Relaxed structures from a DFT study of the reaction O-In(NMe2)2* + H2O → O-In(NMe2)(OH)* + HNMe2 (co-reactant's ligand exchange; following O-H* + In(NMe2)3 → O-In(NMe2)2* + HNMe2; the grafted In is bonded to one O and two OH of the surface) on hydroxylated β-Ga2O3(010), with 5.8 terminal OH and 5.8 bridging OH per nm²

They can include metastable forms and reference structures, such as a clean host or a free molecule. Learned potentials proposed many of the starting structures, and made any amorphous part.

A slab (C4Ga48H43InN2O88), relaxed in r2SCAN+rVV10 with the first 64 atoms held:
186
Lattice="11.595 0 0 -2.9132 11.8541 0 0 0 27.5" pbc="T T F"
H 0.086 2.013 6
H 5.876 2.017 6.003
H 3.481 5.823 6.08
H 9.279 5.826 6.08
H 0.776 6.104 6.14
H 6.575 6.106 6.142
H 3.143 9.469 6.338
H 8.938 9.467 6.337
O 2.661 6.245 6.365
O 8.458 6.245 6.366
O -0.102 5.953 6.536
O 5.697 5.956 6.537
O 2.764 10.25 6.752
O 8.56 10.249 6.75
O -0.211 1.915 6.909
O 5.583 1.913 6.912
H -0.789 7.461 7.334
H 5.008 7.463 7.335
H 4.661 0.448 7.402
H 10.461 0.448 7.402
H -1.98 11.414 7.382
H 3.818 11.414 7.382
H 4.384 3.201 7.571
H 10.173 3.206 7.567
Ga 0.117 4.928 8.009
Ga 5.914 4.929 8.009
Ga 2.827 6.977 7.999
Ga 8.624 6.977 8
O 1.466 0.061 8.066
O 7.263 0.061 8.067
O -1.32 7.886 8.054
O 4.477 7.888 8.054
O 1.3 11.826 8.139
O 7.098 11.827 8.137
O 1.547 3.789 8.156
O 7.344 3.789 8.156
O 4.306 3.982 8.152
O 10.102 3.982 8.155
O 1.374 8.075 8.207
O 7.172 8.075 8.207
Ga 1.709 9.922 8.244
Ga 7.506 9.922 8.243
Ga 1.116 1.959 8.26
Ga 6.912 1.959 8.261
Ga 2.921 4.041 9.534
Ga 8.717 4.042 9.535
Ga 4.236 1.048 9.645
Ga 10.034 1.049 9.644
O 2.686 2.036 9.598
O 8.483 2.036 9.598
O 0.06 5.902 9.586
O 5.857 5.903 9.587
O 2.857 5.961 9.554
O 8.654 5.961 9.555
Ga -0.029 7.827 9.558
Ga 5.768 7.827 9.558
O 0.17 9.835 9.603
O 5.967 9.835 9.604
Ga -1.381 10.825 9.586
Ga 4.416 10.825 9.586
O 2.834 9.941 9.747
O 8.632 9.941 9.747
O 0.026 1.931 9.768
O 5.823 1.93 9.769
O -1.284 7.874 11.044
O 4.505 7.884 11.05
O 1.538 3.857 11.13
O 7.337 3.855 11.142
O 4.144 3.986 11.051
O 9.931 3.981 11.082
Ga -0.051 4.835 11.074
Ga 5.763 4.844 11.081
Ga 2.905 6.994 11.076
Ga 8.696 7.007 11.063
O 1.334 8.002 11.136
O 7.126 8.01 11.132
O 4.396 11.828 11.146
O 4.277 0.044 11.185
O 10.07 0.048 11.184
Ga 1.327 1.873 11.218
Ga 7.124 1.889 11.219
Ga 1.554 9.988 11.206
Ga 7.346 9.989 11.206
O -1.401 11.816 11.153
O 2.761 2.058 12.644
Ga 2.963 4.048 12.558
Ga 8.776 4.057 12.645
O 0.045 5.876 12.593
O 5.823 5.899 12.589
O 2.837 5.974 12.61
O 8.607 5.97 12.578
Ga -0.096 7.795 12.556
Ga 5.674 7.813 12.572
O 0.108 9.789 12.638
O 5.898 9.796 12.632
Ga 4.347 1.076 12.716
Ga 10.143 1.078 12.715
O 0.154 1.948 12.732
O 5.959 1.941 12.742
O 8.567 2.073 12.664
O 2.728 9.916 12.727
O 8.518 9.936 12.729
Ga -1.463 10.799 12.696
Ga 4.33 10.811 12.686
O 4.244 3.971 14.008
O -1.367 7.851 14.013
Ga -0.003 4.851 14.114
Ga 5.83 4.879 14.123
Ga 8.648 6.957 14.108
O 4.448 7.874 14.109
O 7.104 7.966 14.121
O 4.282 0.018 14.223
O 10.075 0.04 14.227
Ga 7.231 1.92 14.23
O 1.576 3.882 14.187
O 7.391 3.922 14.21
O 9.963 4.081 14.158
Ga 2.875 6.983 14.153
O 1.285 7.943 14.17
Ga 1.46 9.951 14.201
Ga 7.255 9.988 14.206
O -1.433 11.82 14.239
O 4.376 11.828 14.222
Ga 1.393 1.883 14.25
Ga 3.157 3.973 15.502
Ga 5.76 7.804 15.516
Ga -0.261 7.883 15.517
O 2.806 2.119 15.593
O 8.577 2.147 15.634
O 5.658 5.902 15.602
O 0.18 5.967 15.643
O 0.068 9.726 15.571
O 5.852 9.715 15.558
O 0.047 1.93 15.664
O 5.892 1.93 15.701
O 2.767 5.887 15.682
O 8.652 6.026 15.699
O 2.758 9.837 15.719
O 8.549 9.905 15.723
Ga 4.391 10.774 15.743
Ga 4.25 1.013 15.78
Ga 10.011 1.035 15.788
Ga 8.804 4.051 15.833
Ga -1.395 10.814 15.791
H 1.809 5.938 15.922
H -0.122 2.791 16.124
H -0.327 5.431 16.326
H 9.193 6.561 16.345
H 6.456 1.526 16.392
H 2.215 10.214 16.443
H 8.009 10.299 16.447
O 10.53 4.043 16.77
O -1.271 7.588 17.044
O 4.087 4.017 17.136
O 4.432 0.041 17.301
O 10.169 -0.001 17.27
O 6.138 7.581 17.339
O 4.371 11.748 17.281
H -1.62 8.391 17.443
O -1.226 11.51 17.442
In 5.798 5.383 17.624
H 0.904 0.155 17.702
H 3.951 3.233 17.677
H 10.47 3.969 17.725
N 7.728 4.283 17.673
H 0.627 11.722 17.656
H 3.506 11.667 17.712
H 6.376 11.719 17.654
H 6.761 2.401 17.935
H 6.131 8.33 17.939
H 8.751 6.105 18.168
H 8.477 2.391 18.322
C 7.561 2.99 18.37
C 8.469 5.158 18.622
H 4.031 7.455 18.894
H 9.378 4.675 19
H 2.983 6.052 19.179
H 7.322 3.149 19.426
H 7.852 5.372 19.504
N 5.079 5.746 19.547
C 3.888 6.58 19.532
H 3.994 3.954 20.051
C 4.835 4.591 20.388
H 5.723 3.962 20.465
H 3.67 6.94 20.548
H 4.58 4.918 21.407

A slab (C4Ga48H43InN2O88), relaxed in r2SCAN+rVV10 with the first 64 atoms held:
186
Lattice="11.595 0 0 -2.9132 11.8541 0 0 0 27.5" pbc="T T F"
H 0.086 2.013 6
H 5.876 2.017 6.003
H 3.481 5.823 6.08
H 9.279 5.826 6.08
H 0.776 6.104 6.14
H 6.575 6.106 6.142
H 3.143 9.469 6.338
H 8.938 9.467 6.337
O 2.661 6.245 6.365
O 8.458 6.245 6.366
O -0.102 5.953 6.536
O 5.697 5.956 6.537
O 2.764 10.25 6.752
O 8.56 10.249 6.75
O -0.211 1.915 6.909
O 5.583 1.913 6.912
H -0.789 7.461 7.334
H 5.008 7.463 7.335
H 4.661 0.448 7.402
H 10.461 0.448 7.402
H -1.98 11.414 7.382
H 3.818 11.414 7.382
H 4.384 3.201 7.571
H 10.173 3.206 7.567
Ga 0.117 4.928 8.009
Ga 5.914 4.929 8.009
Ga 2.827 6.977 7.999
Ga 8.624 6.977 8
O 1.466 0.061 8.066
O 7.263 0.061 8.067
O -1.32 7.886 8.054
O 4.477 7.888 8.054
O 1.3 11.826 8.139
O 7.098 11.827 8.137
O 1.547 3.789 8.156
O 7.344 3.789 8.156
O 4.306 3.982 8.152
O 10.102 3.982 8.155
O 1.374 8.075 8.207
O 7.172 8.075 8.207
Ga 1.709 9.922 8.244
Ga 7.506 9.922 8.243
Ga 1.116 1.959 8.26
Ga 6.912 1.959 8.261
Ga 2.921 4.041 9.534
Ga 8.717 4.042 9.535
Ga 4.236 1.048 9.645
Ga 10.034 1.049 9.644
O 2.686 2.036 9.598
O 8.483 2.036 9.598
O 0.06 5.902 9.586
O 5.857 5.903 9.587
O 2.857 5.961 9.554
O 8.654 5.961 9.555
Ga -0.029 7.827 9.558
Ga 5.768 7.827 9.558
O 0.17 9.835 9.603
O 5.967 9.835 9.604
Ga -1.381 10.825 9.586
Ga 4.416 10.825 9.586
O 2.834 9.941 9.747
O 8.632 9.941 9.747
O 0.026 1.931 9.768
O 5.823 1.93 9.769
O -1.284 7.874 11.045
O 4.503 7.885 11.049
O 1.539 3.857 11.13
O 7.337 3.853 11.143
O 4.143 3.987 11.054
O 9.932 3.98 11.081
Ga -0.05 4.834 11.072
Ga 5.762 4.841 11.076
Ga 2.905 6.991 11.079
Ga 8.697 7.007 11.064
O 1.336 8.002 11.138
O 7.127 8.01 11.13
O 4.397 11.827 11.146
O 4.277 0.046 11.188
O 10.07 0.047 11.183
Ga 1.33 1.873 11.216
Ga 7.122 1.887 11.218
Ga 1.554 9.99 11.208
Ga 7.347 9.988 11.205
O -1.4 11.816 11.152
O 2.763 2.058 12.642
Ga 2.963 4.046 12.563
Ga 8.777 4.055 12.641
O 0.046 5.876 12.591
O 5.823 5.901 12.58
O 2.84 5.973 12.615
O 8.606 5.967 12.578
Ga -0.094 7.796 12.557
Ga 5.674 7.815 12.569
O 0.109 9.789 12.641
O 5.899 9.796 12.631
Ga 4.347 1.07 12.728
Ga 10.146 1.078 12.714
O 5.959 1.939 12.741
O 0.155 1.951 12.73
O 8.569 2.072 12.664
O 2.726 9.922 12.731
O 8.52 9.935 12.726
Ga -1.461 10.798 12.694
Ga 4.331 10.809 12.685
O 4.25 3.972 14.014
O -1.368 7.843 14.013
Ga 0.001 4.847 14.107
Ga 5.836 4.879 14.108
Ga 8.646 6.951 14.11
O 4.445 7.879 14.109
O 7.11 7.972 14.117
O 4.28 0.028 14.244
O 10.078 0.041 14.226
Ga 1.395 1.882 14.244
Ga 7.232 1.913 14.225
O 1.581 3.884 14.182
O 7.395 3.92 14.21
O 9.965 4.08 14.156
Ga 2.877 6.978 14.162
O 1.288 7.94 14.177
Ga 1.462 9.96 14.211
Ga 7.262 9.991 14.204
O -1.437 11.819 14.236
O 4.382 11.824 14.22
Ga 3.173 3.96 15.514
Ga 5.764 7.817 15.508
Ga -0.261 7.881 15.515
O 2.795 2.116 15.582
O 8.577 2.143 15.637
O 5.682 5.923 15.573
O 0.179 5.961 15.643
O 0.064 9.721 15.571
O 5.857 9.721 15.556
O 0.045 1.931 15.66
O 5.9 1.928 15.686
O 2.756 5.876 15.697
O 8.645 6.019 15.705
O 2.759 9.84 15.726
O 8.554 9.907 15.725
Ga 4.39 10.776 15.744
Ga 4.249 1.036 15.812
Ga 10.013 1.032 15.789
Ga 8.806 4.043 15.822
Ga -1.389 10.82 15.79
H 1.787 5.92 15.903
H -0.119 2.789 16.121
H -0.332 5.423 16.322
H 9.195 6.555 16.344
H 6.465 1.568 16.396
H 2.219 10.246 16.441
H 8.014 10.304 16.448
O 10.522 4.047 16.772
O -1.278 7.581 17.042
O 4.215 3.914 17.081
O 10.172 0.001 17.273
O 6.135 7.597 17.343
O 4.394 11.728 17.295
O 1.544 11.849 17.283
H -1.653 8.385 17.414
O -1.218 11.515 17.441
In 5.814 5.378 17.574
H 6.375 11.713 17.649
H 0.918 0.171 17.696
H 10.456 3.97 17.726
N 7.71 4.275 17.682
H 0.661 11.697 17.667
H 3.52 11.677 17.712
H 6.556 2.503 17.938
H 3.759 4.006 17.934
H 6.061 8.362 17.918
H 8.912 5.985 18.183
H 8.275 2.308 18.305
H 3.271 6.725 18.328
C 7.424 2.994 18.368
C 8.505 5.087 18.64
H 9.335 4.504 19.061
N 4.673 5.514 19.333
C 3.754 6.641 19.306
H 7.204 3.166 19.427
H 7.897 5.383 19.504
H 4.233 7.613 19.524
H 2.966 6.504 20.06
C 5.302 5.42 20.635
H 5.948 4.541 20.695
H 5.906 6.306 20.907
H 4.536 5.314 21.416

A slab (C4Ga48H43InN2O88), relaxed in r2SCAN+rVV10 with the first 64 atoms held:
186
Lattice="11.595 0 0 -2.9132 11.8541 0 0 0 27.5" pbc="T T F"
H 0.086 2.013 6
H 5.876 2.017 6.003
H 3.481 5.823 6.08
H 9.279 5.826 6.08
H 0.776 6.104 6.14
H 6.575 6.106 6.142
H 3.143 9.469 6.338
H 8.938 9.467 6.337
O 2.661 6.245 6.365
O 8.458 6.245 6.366
O -0.102 5.953 6.536
O 5.697 5.956 6.537
O 2.764 10.25 6.752
O 8.56 10.249 6.751
O -0.211 1.915 6.909
O 5.583 1.913 6.912
H -0.789 7.461 7.334
H 5.008 7.463 7.335
H 4.661 0.448 7.402
H 10.461 0.448 7.402
H -1.98 11.414 7.382
H 3.818 11.414 7.382
H 4.384 3.201 7.571
H 10.173 3.206 7.567
Ga 0.117 4.928 8.009
Ga 5.914 4.929 8.009
Ga 2.827 6.977 7.999
Ga 8.624 6.977 8
O 1.466 0.061 8.066
O 7.263 0.061 8.067
O -1.32 7.886 8.054
O 4.477 7.888 8.054
O 1.3 11.826 8.139
O 7.098 11.827 8.137
O 1.547 3.789 8.156
O 7.344 3.789 8.156
O 4.306 3.982 8.152
O 10.102 3.982 8.155
O 1.374 8.075 8.207
O 7.172 8.075 8.207
Ga 1.709 9.922 8.244
Ga 7.506 9.922 8.243
Ga 1.116 1.959 8.26
Ga 6.912 1.959 8.261
Ga 2.921 4.041 9.534
Ga 8.717 4.042 9.535
Ga 4.236 1.048 9.645
Ga 10.034 1.049 9.644
O 2.686 2.036 9.598
O 8.483 2.036 9.598
O 0.06 5.902 9.586
O 5.857 5.903 9.587
O 2.857 5.961 9.554
O 8.654 5.961 9.555
Ga -0.029 7.827 9.558
Ga 5.768 7.827 9.558
O 0.17 9.835 9.603
O 5.967 9.835 9.604
Ga -1.381 10.825 9.586
Ga 4.416 10.825 9.586
O 2.834 9.941 9.747
O 8.632 9.941 9.747
O 0.026 1.931 9.768
O 5.823 1.93 9.769
O -1.284 7.875 11.045
O 4.503 7.885 11.049
O 1.539 3.857 11.13
O 7.337 3.853 11.142
O 4.143 3.986 11.053
O 9.932 3.98 11.082
Ga -0.05 4.834 11.072
Ga 5.762 4.841 11.076
Ga 2.905 6.992 11.078
Ga 8.697 7.007 11.064
O 1.336 8.002 11.138
O 7.127 8.01 11.131
O 4.397 11.827 11.147
O 4.278 0.046 11.188
O 10.071 0.046 11.183
Ga 1.329 1.873 11.216
Ga 7.123 1.887 11.218
Ga 1.555 9.99 11.209
Ga 7.346 9.988 11.206
O -1.4 11.816 11.152
O 2.763 2.058 12.641
Ga 2.963 4.046 12.562
Ga 8.778 4.055 12.642
O 0.045 5.877 12.591
O 5.824 5.901 12.579
O 2.838 5.972 12.613
O 8.607 5.968 12.578
Ga -0.094 7.797 12.557
Ga 5.673 7.815 12.569
O 0.11 9.79 12.641
O 5.898 9.796 12.633
Ga 4.347 1.071 12.728
Ga 10.146 1.076 12.713
O 5.96 1.938 12.741
O 0.155 1.951 12.73
O 8.569 2.07 12.663
O 2.727 9.923 12.731
O 8.519 9.933 12.727
Ga -1.462 10.797 12.693
Ga 4.332 10.812 12.688
O 4.249 3.973 14.014
O -1.368 7.848 14.013
Ga 0.002 4.849 14.108
Ga 5.838 4.875 14.104
Ga 8.647 6.954 14.109
O 4.444 7.874 14.106
O 7.108 7.97 14.122
O 4.285 0.029 14.245
O 10.075 0.039 14.225
Ga 1.395 1.881 14.243
Ga 7.232 1.915 14.225
O 1.581 3.884 14.182
O 7.399 3.92 14.204
O 9.967 4.079 14.157
Ga 2.873 6.977 14.16
O 1.286 7.941 14.174
Ga 1.465 9.961 14.211
Ga 7.262 9.988 14.208
O -1.436 11.819 14.234
O 4.38 11.826 14.226
Ga 3.17 3.961 15.512
Ga 5.753 7.811 15.508
Ga -0.26 7.882 15.515
O 2.798 2.116 15.576
O 8.576 2.144 15.635
O 5.691 5.914 15.573
O 0.179 5.963 15.642
O 0.067 9.723 15.572
O 5.859 9.715 15.559
O 0.046 1.928 15.661
O 5.888 1.956 15.686
O 2.759 5.879 15.695
O 8.652 6.023 15.702
O 2.762 9.838 15.723
O 8.554 9.912 15.73
Ga 4.394 10.775 15.749
Ga 4.249 1.035 15.814
Ga 10.011 1.032 15.787
Ga 8.812 4.046 15.823
Ga -1.387 10.821 15.789
H 1.793 5.927 15.91
H -0.117 2.786 16.123
H -0.329 5.424 16.323
H 9.204 6.558 16.341
H 6.454 1.619 16.405
H 2.223 10.239 16.44
H 8.015 10.319 16.449
O 10.53 4.045 16.774
O -1.273 7.585 17.043
O 4.15 3.924 17.124
O 4.468 0 17.286
O 4.402 11.712 17.306
O 7.256 11.852 17.27
O 6.039 7.577 17.356
H -1.637 8.392 17.422
O -1.205 11.522 17.437
In 5.8 5.359 17.572
H 6.373 11.712 17.647
H 0.944 0.198 17.688
H 10.461 3.969 17.729
N 7.725 4.269 17.667
H 0.671 11.7 17.669
H 3.521 11.679 17.712
H 3.643 4.227 17.896
H 6.053 8.345 17.931
H 6.653 2.447 17.972
H 8.814 6.053 18.164
H 8.388 2.329 18.276
C 7.514 2.981 18.368
C 8.472 5.128 18.621
H 9.344 4.608 19.037
H 4.355 7.523 19.341
H 7.324 3.151 19.431
N 4.757 5.464 19.386
H 7.844 5.38 19.487
H 5.004 3.427 19.856
C 4.61 6.739 20.055
C 4.961 4.4 20.351
H 5.509 7.06 20.612
H 3.791 6.685 20.787
H 5.878 4.512 20.958
H 4.122 4.369 21.061

A slab (C4Ga48H43InN2O88), relaxed in r2SCAN+rVV10 with the first 64 atoms held:
186
Lattice="11.595 0 0 -2.9132 11.8541 0 0 0 27.5" pbc="T T F"
H 0.086 2.013 6
H 5.876 2.017 6.003
H 3.481 5.823 6.08
H 9.279 5.826 6.08
H 0.776 6.104 6.14
H 6.575 6.106 6.142
H 3.143 9.469 6.338
H 8.938 9.467 6.337
O 2.661 6.245 6.366
O 8.458 6.245 6.366
O -0.102 5.953 6.536
O 5.697 5.956 6.538
O 2.764 10.25 6.752
O 8.56 10.249 6.75
O -0.211 1.915 6.909
O 5.583 1.913 6.912
H -0.789 7.461 7.334
H 5.008 7.463 7.335
H 4.661 0.448 7.402
H 10.461 0.448 7.402
H -1.98 11.414 7.382
H 3.818 11.414 7.382
H 4.384 3.201 7.571
H 10.173 3.206 7.567
Ga 0.117 4.928 8.009
Ga 5.914 4.929 8.009
Ga 2.827 6.977 7.999
Ga 8.624 6.977 8
O 1.466 0.061 8.066
O 7.262 0.062 8.067
O -1.32 7.886 8.054
O 4.476 7.888 8.054
O 1.3 11.826 8.138
O 7.098 11.827 8.137
O 1.547 3.789 8.156
O 7.344 3.789 8.156
O 4.306 3.982 8.152
O 10.102 3.982 8.155
O 1.374 8.075 8.206
O 7.172 8.075 8.206
Ga 1.709 9.922 8.244
Ga 7.506 9.922 8.244
Ga 1.116 1.959 8.26
Ga 6.912 1.959 8.261
Ga 2.921 4.041 9.534
Ga 8.717 4.042 9.535
Ga 4.236 1.048 9.644
Ga 10.034 1.049 9.644
O 2.686 2.036 9.598
O 8.483 2.036 9.598
O 0.06 5.902 9.586
O 5.857 5.903 9.587
O 2.857 5.961 9.554
O 8.654 5.961 9.554
Ga -0.03 7.827 9.558
Ga 5.768 7.827 9.558
O 0.17 9.834 9.603
O 5.967 9.835 9.604
Ga -1.381 10.825 9.586
Ga 4.416 10.825 9.586
O 2.834 9.941 9.747
O 8.632 9.941 9.747
O 0.026 1.931 9.768
O 5.823 1.93 9.769
O -1.286 7.874 11.043
O 1.538 3.856 11.13
O 7.338 3.855 11.142
O 4.146 3.985 11.051
O 9.931 3.982 11.083
Ga -0.051 4.835 11.074
Ga 5.764 4.843 11.081
Ga 2.904 6.996 11.073
Ga 8.696 7.005 11.065
O 4.505 7.884 11.05
O 1.333 8.003 11.137
O 7.127 8.01 11.133
O 4.397 11.827 11.146
O 4.276 0.045 11.185
O 10.071 0.047 11.184
Ga 1.327 1.873 11.219
Ga 7.125 1.889 11.218
Ga 1.553 9.989 11.206
Ga 7.347 9.988 11.207
O -1.401 11.816 11.153
O 2.763 2.06 12.647
Ga 2.965 4.048 12.556
Ga 8.776 4.057 12.647
O 0.043 5.877 12.593
O 5.824 5.899 12.589
O 2.833 5.973 12.604
O 8.607 5.971 12.581
Ga -0.1 7.797 12.556
Ga 5.675 7.812 12.572
O 0.106 9.792 12.638
O 5.897 9.794 12.633
Ga 4.349 1.077 12.716
Ga 10.145 1.075 12.716
O 0.156 1.947 12.734
O 5.961 1.94 12.741
O 8.569 2.07 12.662
O 2.726 9.918 12.727
O 8.518 9.933 12.731
Ga -1.465 10.801 12.697
Ga 4.33 10.81 12.685
O 4.248 3.98 14.007
O -1.372 7.855 14.014
Ga -0.004 4.851 14.112
Ga 5.839 4.88 14.123
Ga 2.864 6.982 14.144
Ga 8.642 6.959 14.113
O 4.439 7.87 14.102
O 7.095 7.965 14.132
O 4.28 0.023 14.226
O 10.077 0.036 14.227
Ga 7.237 1.918 14.226
O 1.577 3.884 14.185
O 7.397 3.918 14.206
O 9.964 4.078 14.159
O 1.28 7.946 14.166
Ga 1.458 9.956 14.201
Ga 7.254 9.983 14.21
O -1.432 11.822 14.242
O 4.377 11.825 14.222
Ga 1.394 1.885 14.253
Ga 3.158 3.981 15.496
Ga 5.723 7.805 15.518
Ga -0.262 7.884 15.515
O 2.81 2.129 15.6
O 8.58 2.139 15.633
O 5.694 5.903 15.606
O 0.183 5.969 15.64
O 0.069 9.728 15.572
O 5.852 9.713 15.56
O 0.05 1.928 15.666
O 5.894 1.933 15.693
O 2.764 5.891 15.675
O 8.661 6.03 15.703
O 2.759 9.838 15.715
O 8.549 9.904 15.729
Ga 4.391 10.776 15.745
Ga 4.252 1.019 15.783
Ga 10.015 1.031 15.789
Ga 8.808 4.044 15.842
Ga -1.395 10.814 15.792
H 1.805 5.94 15.913
H -0.122 2.79 16.125
H -0.323 5.423 16.319
H 9.207 6.564 16.345
H 6.461 1.546 16.39
H 2.216 10.208 16.442
H 8.009 10.306 16.45
O 10.551 4.043 16.76
O 4.102 4.041 17.127
O -1.259 7.592 17.05
O 4.436 0.048 17.304
O 4.378 11.734 17.291
O 7.26 11.847 17.27
O 5.877 7.597 17.381
H -1.605 8.397 17.447
O -1.224 11.51 17.443
N 7.746 4.278 17.649
In 5.795 5.377 17.629
H 0.905 0.154 17.703
H 3.926 3.292 17.704
H 10.487 3.989 17.717
H 0.631 11.727 17.659
H 3.508 11.673 17.713
H 6.38 11.718 17.656
H 6.691 2.443 17.9
H 5.87 8.37 17.95
H 8.898 6.025 18.157
H 8.375 2.383 18.415
C 7.482 3.016 18.374
C 8.519 5.112 18.609
H 9.369 4.556 19.026
H 7.166 3.237 19.399
H 7.885 5.367 19.467
N 5.416 5.384 19.679
H 4.647 3.429 19.784
H 3.394 4.682 19.93
H 6.065 7.347 20.046
H 4.298 7.176 20.105
C 4.443 4.433 20.171
C 5.255 6.669 20.327
H 4.508 4.364 21.267
H 5.302 6.546 21.418

A slab (C4Ga48H45InN2O89), relaxed in r2SCAN+rVV10 with the first 64 atoms held:
189
Lattice="11.595 0 0 -2.9132 11.8541 0 0 0 30" pbc="T T F"
H 0.086 2.013 6
H 5.876 2.017 6.003
H 3.481 5.823 6.08
H 9.279 5.826 6.08
H 0.776 6.104 6.14
H 6.575 6.106 6.142
H 3.143 9.469 6.338
H 8.938 9.467 6.337
O 2.661 6.245 6.366
O 8.458 6.245 6.366
O -0.102 5.953 6.536
O 5.697 5.956 6.538
O 8.56 10.249 6.75
O 2.764 10.25 6.752
O -0.211 1.915 6.909
O 5.583 1.913 6.912
H -0.789 7.461 7.334
H 5.008 7.463 7.335
H 4.661 0.448 7.402
H 10.461 0.448 7.402
H -1.98 11.414 7.382
H 3.818 11.414 7.382
H 4.384 3.201 7.571
H 10.173 3.206 7.567
Ga 0.117 4.928 8.009
Ga 5.914 4.929 8.009
Ga 2.827 6.977 7.999
Ga 8.624 6.977 8
O 1.466 0.061 8.066
O 7.262 0.062 8.067
O -1.32 7.886 8.054
O 4.476 7.888 8.054
O 1.3 11.826 8.138
O 7.098 11.827 8.137
O 1.547 3.789 8.156
O 7.344 3.789 8.156
O 4.306 3.982 8.152
O 10.102 3.982 8.155
O 1.374 8.075 8.206
O 7.172 8.075 8.206
Ga 1.709 9.922 8.244
Ga 7.506 9.922 8.244
Ga 1.116 1.959 8.26
Ga 6.912 1.959 8.261
Ga 2.921 4.041 9.534
Ga 8.717 4.042 9.535
Ga 4.236 1.048 9.644
Ga 10.034 1.049 9.644
O 2.686 2.036 9.598
O 8.483 2.036 9.598
O 0.06 5.902 9.586
O 5.857 5.903 9.587
O 2.857 5.961 9.554
O 8.654 5.961 9.554
Ga -0.03 7.827 9.558
Ga 5.768 7.827 9.558
O 0.17 9.834 9.603
O 5.967 9.835 9.604
Ga -1.381 10.825 9.586
Ga 4.416 10.825 9.586
O 2.834 9.941 9.747
O 8.632 9.941 9.747
O 0.026 1.931 9.768
O 5.823 1.93 9.769
O -1.287 7.874 11.041
O 1.538 3.852 11.131
O 7.339 3.856 11.141
O 4.146 3.982 11.051
O 9.933 3.984 11.081
Ga -0.048 4.835 11.071
Ga 5.763 4.844 11.082
Ga 2.91 7.003 11.064
Ga 8.692 7.005 11.066
O 4.509 7.888 11.052
O 1.334 8.005 11.142
O 7.127 8.012 11.135
O 4.393 11.826 11.145
O 4.276 0.044 11.185
O 10.072 0.048 11.185
Ga 1.324 1.873 11.219
Ga 7.126 1.889 11.216
Ga 1.552 9.989 11.207
Ga 7.348 9.988 11.211
O -1.399 11.817 11.153
Ga 2.968 4.042 12.56
Ga 8.777 4.061 12.642
O 0.048 5.881 12.589
O 5.826 5.9 12.587
O 2.83 5.965 12.587
O 8.61 5.973 12.585
Ga -0.111 7.799 12.554
Ga 5.678 7.816 12.592
O 0.102 9.791 12.641
O 5.899 9.803 12.635
Ga 4.354 1.075 12.714
Ga 10.145 1.073 12.72
O 0.158 1.943 12.736
O 5.96 1.944 12.737
O 2.767 2.057 12.652
O 8.569 2.072 12.659
O 2.719 9.927 12.738
O 8.519 9.933 12.734
Ga -1.469 10.805 12.699
Ga 4.33 10.807 12.683
O 4.258 3.981 14.005
O -1.381 7.849 14.009
O 9.98 4.049 14.143
Ga 0.001 4.839 14.095
Ga 5.844 4.9 14.13
Ga 2.877 6.991 14.101
Ga 8.618 6.97 14.116
O 4.438 7.889 14.087
O 7.073 7.969 14.139
O 4.283 0.027 14.23
O 10.078 0.027 14.228
Ga 7.239 1.932 14.219
O 1.589 3.885 14.183
O 7.395 3.922 14.212
O 1.293 7.956 14.188
Ga 1.443 9.958 14.204
Ga 7.246 9.967 14.217
O -1.418 11.831 14.241
O 4.376 11.842 14.209
Ga 1.407 1.895 14.251
Ga 3.211 3.988 15.519
Ga -0.29 7.885 15.518
O 2.825 2.15 15.624
O 8.599 2.129 15.623
O 5.601 5.917 15.605
O 0.178 5.969 15.624
Ga 5.692 7.829 15.617
O 0.058 9.725 15.57
O 5.84 9.732 15.584
O 0.073 1.914 15.667
O 5.908 1.929 15.698
O 2.71 5.884 15.655
O 8.67 5.978 15.67
O 8.559 9.906 15.719
Ga 4.416 10.837 15.746
Ga 4.26 1.034 15.78
Ga 10.037 1.021 15.789
Ga 8.852 4.019 15.831
H 1.72 5.903 15.819
O 2.741 9.925 15.784
Ga -1.397 10.826 15.791
H -0.095 2.777 16.127
H -0.315 5.407 16.304
H 6.475 1.524 16.388
H 9.135 6.536 16.35
H 2.191 10.424 16.448
H 8.018 10.267 16.457
H 3.381 8.569 16.621
O 10.599 4.032 16.745
H 3.505 7.017 16.704
O 3.985 7.848 16.926
O -1.288 7.577 17.044
O 4.19 4.105 17.13
O 6.741 7.538 17.222
O 4.437 0.002 17.269
O 10.194 0.007 17.284
O 4.393 11.814 17.282
H -1.701 8.368 17.405
O -1.206 11.527 17.439
In 5.993 5.459 17.601
H 0.629 11.693 17.627
H 0.929 0.176 17.705
H 3.987 3.381 17.73
H 10.538 3.982 17.701
N 7.826 4.243 17.666
H 3.551 11.695 17.744
H 6.402 11.735 17.673
H 6.643 2.488 17.872
H 6.524 8.198 17.888
H 9.079 5.908 18.205
H 8.311 2.3 18.416
C 7.464 2.993 18.369
C 8.636 5.016 18.644
H 9.437 4.394 19.068
H 7.142 3.224 19.391
H 8.011 5.307 19.497
N 5.487 5.672 19.609
H 3.336 5.607 19.737
H 4.172 4.042 19.8
H 6.682 7.373 19.923
H 4.942 7.743 19.852
C 4.25 5.094 20.088
C 5.687 6.993 20.173
H 4.23 5.123 21.187
H 5.633 6.942 21.27
